Crystal; Symmetry; System; Functional; Result
La6Au2C; P21/c; -; r²SCAN; "5d orbital population per La atom (occupied states) 2.1; centre of gravity of the occupied La 5d states with respect to the Fermi energy -1.50 eV; 4f orbital population per La atom (occupied states) 0.1; centre of gravity of the occupied La 4f states with respect to the Fermi energy -1.56 eV; 5d orbital population per Au atom (occupied states) 9.5; centre of gravity of the occupied Au 5d states with respect to the Fermi energy -4.96 eV"
CaYAgZn; P4mm, No. 99; -; r²SCAN; "real part of the relative permittivity at 633 nm -4.7; imaginary part of the relative permittivity at 633 nm 6.9"
SrPt2; Fd-3m; -; r²SCAN; "unscreened plasma energy of the conduction electrons 4.47 eV; −Re(ε)/Im(ε) at a wavelength of 633 nm 0.49; percentage of solar radiation absorbed by an opaque slab 40 %; visible light transmittance of a 10 nm film 27 %; ⟨ε_2^inter⟩ (800–2500 nm) 27"
Sr4Bi4Mn2Nb4O23; C2/m, No. 12; -; r2SCAN+U; "strontium electric field gradient (V_zz) 2.81 ×10²¹ V/m²; EFG asymmetry (Sr) 0.58; magnitude of e²qQ/h at the Sr site 20.7 MHz; highest ν_NQR(Sr) 3.35 MHz; bismuth electric field gradient (V_zz) -39.8 ×10²¹ V/m²; EFG asymmetry (Bi) 0.24"
SbCNS3F6; P-1, No. 2; -; HSE; calculated bandgap energy 1.60 eV
Pd2AgSn8; C2/m; -; r²SCAN; resistivity–mean free path product along the worst axis 18.7 ×10⁻¹⁶ Ω m²
MgTa4Ir5; P4/mmm; -; r²SCAN; bulk modulus K 239 GPa
ZrGeSi; Cmcm; -; r²SCAN; "magnitude of e²qQ/h at the Ge site 58.1 MHz; highest ν_NQR(Ge) 9.68 MHz; silicon electric field gradient (V_zz) 3.00 ×10²¹ V/m²; EFG asymmetry (Si) 0.68"
Rb6I5Cl; C2/m, No. 12; -; r2SCAN+rVV10; "average atomic basin volume of rubidium from Bader analysis 30.5 Å^3; average atomic basin volume of iodine from Bader analysis 63.4 Å^3; average atomic basin volume of chlorine from Bader analysis 44.0 Å^3"
YNi5Zn7; Imm2, No. 44; -; r²SCAN; formation enthalpy -0.30 eV per atom
Cs2OsO2F4; I4/mmm, No. 139; -; r²SCAN; "2p orbital population per F atom (occupied states) 5.6; occupied F 2p band center relative to the valence band maximum -4.26 eV"
Ti8IrPd3; P4/mmm, No. 123; Ir-193 Moessbauer spectrometry; r²SCAN; δ_IS (Ir, rel. to Ir metal) 1.38 mm/s